MACE-MPA-0 (machine-learned potential) gives NiAs-type MgSe (P63/mmc) (+1% biaxial strain in the (0001) plane) an energy relative to the unstrained cell of 1.836 meV/atom and a mean in-plane stress, positive in tension of 1.374 GPa. DFT-r2SCAN gives CrSi2 (Fddd, No. 70) ((001) biaxial strain, ε = +1%) an energy relative to the unstrained cell of 2.492 meV/atom and a mean in-plane stress, positive in tension of 3.367 GPa. DFT (LDA) gives SnHgAg2S2Se2 (Fmm2, No. 42) ((001) biaxial strain, ε = -2.4%) an energy relative to the unstrained cell of 4.424 meV/atom and a mean in-plane stress, positive in tension of -1.204 GPa. rMS-RPBEl predicts that GaAlN2 (P4/mmm) (-1% biaxial strain in the (100) plane) has an energy relative to the unstrained cell of 2.572 meV/atom and a mean in-plane stress, positive in tension of -6.271 GPa. PET-OMat-S (machine-learned potential) predicts that Rh10SnPb (C2/m) (-2% uniaxial strain along [100]) has an energy relative to the unstrained cell of 3.618 meV/atom and a uniaxial stress, positive in tension of -3.764 GPa. DFT-PBEsol predicts that cubic Mg2Si (uniaxially strained by -2.4% along [001]) has an energy relative to the unstrained cell of 4.339 meV/atom and a uniaxial stress, positive in tension of -2.736 GPa. r2SCAN+D3(BJ) gives Sn3GeS2Se6 (P3m1) (+1.2% uniaxial strain along [1-100]) an energy relative to the unstrained cell of 1.152 meV/atom and a uniaxial stress, positive in tension of 1.246 GPa. WC gives AuRbC2 (P4/mmm, No. 123) (uniaxially strained by -3% along [001]) an energy relative to the unstrained cell of 33.94 meV/atom and a uniaxial stress, positive in tension of -14.98 GPa. DFT-r2SCAN predicts that LuMoO4Cl (P-1) (+1% biaxial strain in the (001) plane) has an energy relative to the unstrained cell of 1.710 meV/atom and a mean in-plane stress, positive in tension of 1.587 GPa. DFT-HSE06 gives Al5Ga2P4Sb3 (R3m, No. 160) ((11-20) biaxial strain, ε = +4.5%) an energy relative to the unstrained cell of 44.54 meV/atom and a mean in-plane stress, positive in tension of 6.293 GPa. PET-OMat-S (machine-learned potential) predicts that Bi6La3SbAs2 (C2/m, No. 12) ((010) biaxial strain, ε = -1%) (remark: doubtful: it relaxed to a cell whose proportions differ from the given one's by over 8%) has an energy relative to the unstrained cell of 2.102 meV/atom and a mean in-plane stress, positive in tension of -1.166 GPa. DFT-r2SCAN predicts that CaSrGe2Se4 (P2/m, No. 10) (+2.4% (001) biaxial strain, out-of-plane dimension fixed) has an energy relative to the unstrained cell of 10.61 meV/atom and a mean in-plane stress, positive in tension of 2.617 GPa. DFT-r2SCAN gives Bi2NbTa (Pmm2, No. 25) ((010) biaxial strain, ε = +2%) (remark: doubtful) an energy relative to the unstrained cell of 5.422 meV/atom. MS-PBEl gives zinc-blende ZnS (F-43m, No. 216) (+2% (110) biaxial strain, out-of-plane dimension fixed) an energy relative to the unstrained cell of 9.762 meV/atom and a mean in-plane stress, positive in tension of 3.634 GPa. DFT-r2SCAN predicts that AlNaSe2 (C2, No. 5) (uniaxially strained by -1.2% along [010]) has an energy relative to the unstrained cell of 0.349 meV/atom and a uniaxial stress, positive in tension of -0.255 GPa. DFT-r2SCAN predicts that BiMgBaF (P4/nmm, No. 129) ((001) biaxial strain, ε = +2%) has an energy relative to the unstrained cell of 4.314 meV/atom and a mean in-plane stress, positive in tension of 1.252 GPa. PET-OMAD-S+D3(BJ) (machine-learned potential) gives ZrS2 (R-3m) (-0.5% biaxial strain in the (0001) plane) an energy relative to the unstrained cell of 0.504 meV/atom and a mean in-plane stress, positive in tension of -0.799 GPa. r2SCAN+rVV10 predicts that 2H-WTe2 (P6_3/mmc, No. 194) (uniaxially strained by +2% along [0001]) has an energy relative to the unstrained cell of 1.104 meV/atom and a uniaxial stress, positive in tension of 0.704 GPa. DFT (LDA) predicts that Sc2InN3 (P-3m1) (-0.5% uniaxial strain along [0001]) has an energy relative to the unstrained cell of 0.380 meV/atom and a uniaxial stress, positive in tension of -1.796 GPa. MACE-MPA-0 (machine-learned potential) gives Cr4TaTi (F-43m, No. 216) ((110) biaxial strain, ε = -2%) an energy relative to the unstrained cell of 9.610 meV/atom and a mean in-plane stress, positive in tension of -5.770 GPa. N12 gives trirutile Bi2MgO6 (uniaxially strained by +2% along [001]) an energy relative to the unstrained cell of 3.151 meV/atom and a uniaxial stress, positive in tension of 4.037 GPa. DFT-PBEsol predicts that TiSi2-type Al2Ru (+1% (100) biaxial strain, out-of-plane dimension fixed) has an energy relative to the unstrained cell of 3.740 meV/atom and a mean in-plane stress, positive in tension of 4.263 GPa. BLYP predicts that Mg4SSe3 (Pm-3m, No. 221) (uniaxially strained by +1.6% along [110]) has an energy relative to the unstrained cell of 1.762 meV/atom and a uniaxial stress, positive in tension of 1.635 GPa. PET-MAD-S 1.6 (machine-learned potential) predicts that B2 FeSi ((001) biaxial strain, ε = +3%) has an energy relative to the unstrained cell of 24.32 meV/atom and a mean in-plane stress, positive in tension of 12.12 GPa.